Calculated properties

crystal; system; method; remark; result
amorphous SiO2 with 1.4 free OH per nm²; ligand transfer O* + WOF4 → O-WOF3* + F*, which hands F to a top Si atom (originally bonded to 4 O), 1.45 nm² cell; rev-vdW-DF2//r²SCAN+rVV10; "not checked against measurements; a higher saddle may lie on the way; one patch of a glass that a learned potential made; the site is in a strained three-membered ring; the surface is metastable, as it has a lower form"; "activation barrier (from the adsorbed state) 0.81 eV; transition-state energy (relative to the separated reactants) 0.03 eV; reverse barrier 1.77 eV; overall barrier (largest rise from any state to a later one) 0.81 eV"
monoclinic HfO2(-111) hydroxylated to 2.3 terminal OH/nm² and 2.3 bridging OH/nm²; reaction O-H* + SiH3Me → O-SiH2Me* + H2 (first ligand exchange), 1.31 nm² cell; r²SCAN+rVV10; this method missed its lab check on barriers; "activation barrier (from the adsorbed state) 0.76 eV; transition-state energy (relative to the separated reactants) 0.12 eV; reverse barrier (from the adsorbed products) 1.40 eV; overall barrier (largest rise from any state to a later one, desorption included) 0.76 eV"